Calculated properties

B2 NiGa (1 0 0), top layer a half layer of Ni, then Ga; r2SCAN; change in distance of the outermost Ni atoms from the slab midplane on relaxation -0.30 Å
Ca4Al2Si2O11 [C2], (100) surface, ending in Ca over half a plane of O and O; r2SCAN; change in distance of the outermost Ca atoms from the slab midplane on relaxation 0.16 Å
orthorhombic YbAu (0 0 1) [Pnma, no. 62], top layer YbAu, then YbAu; r2SCAN; change in distance of the outermost Au atoms from the slab midplane on relaxation -0.15 Å; change in distance of the outermost Yb atoms from the slab midplane on relaxation -0.06 Å
Cs [Fm-3m], (110) surface, ending in Cs over Cs; r2SCAN; change in distance of the outermost Cs atoms from the slab midplane on relaxation -0.07 Å
pyrite-type SiN2 (1 0 0), top layer N, then Si; r2SCAN; change in distance of the outermost N atoms from the slab midplane on relaxation 0.01 Å
trigonal LaScGa2Al2 (10-10) [P-3m1, no. 164], top layer GaAl, then LaSc; r2SCAN; change in distance of the outermost Ga atoms from the slab midplane on relaxation 0.00 Å; change in distance of the outermost Al atoms from the slab midplane on relaxation 0.09 Å
CoTiWO6 [P-31c], (10-12) surface, ending in 2 O over 2 O and TiW; r2SCAN+U; change in distance of the outermost O atoms from the slab midplane on relaxation 0.01 Å
tetragonal Ba6Fe8S15 (1 1 0) [I4/m, no. 87], top layer a half layer of Ba2S, then S; r2SCAN; change in distance of the outermost Ba atoms from the slab midplane on relaxation -0.46 Å; change in distance of the outermost S atoms from the slab midplane on relaxation -0.22 Å
trigonal ordered AgIn0.5Ga0.5O2 (10-10) [P-3m1, no. 164], top layer AgO2, then InGa; r2SCAN; change in distance of the outermost Ag atoms from the slab midplane on relaxation -0.09 Å
Y3RhSi3 [C2/m], (20-1) surface, ending in Y over YSi; r2SCAN; change in distance of the outermost Y atoms from the slab midplane on relaxation -0.06 Å
monoclinic V2W2Mo3 (0 0 1) [C2/m, no. 12], top layer a half layer of Mo, then V; r2SCAN; change in distance of the outermost Mo atoms from the slab midplane on relaxation -0.17 Å
tetragonal HoIr2Si2 (1 0 1) [I4/mmm, no. 139], top layer a half layer of Ho, then Ir; r2SCAN; change in distance of the outermost Ho atoms from the slab midplane on relaxation -0.24 Å